crystal; symmetry; method; calculated band gap [eV]
Sn3S2Se; P-3m1; DFT (PBE); 0.00